First-principles data

| Crystal | Theory | Remark | Result |
|---|---|---|---|
| the reaction Al(N(CH3)2)* → Al* + N(CH3)2* on Al-terminated θ-CuAl2(001) | optB88-vdW//rev-vdW-DF2 | this method puts whole depositions too far uphill | reaction energy with each species adsorbed separately -0.03 eV |
| decomposition of surface-bound HCHO to surface-bound CH₂ and oxygen adatom on Mo(110) | r2SCAN+rVV10//rev-vdW-DF2 | the same calculation in rev-vdW-DF2 missed its lab check | forward activation barrier from the adsorbed reactant 0.47 eV; saddle-point energy with respect to the gaseous reactant -2.21 eV |